formula & symmetry & method & net spin moment [μ_B/atom] \\
\hline
ScMnNi & Imma & r2SCAN & 1.00 \\
Ag3AlP2 & P1 & r2SCAN+rVV10 & 0.00 \\
V2FeB2 & P4/mbm & r2SCAN & 0.00 \\
VWSi$_2$ & Immm & r2SCAN & 0.00 \\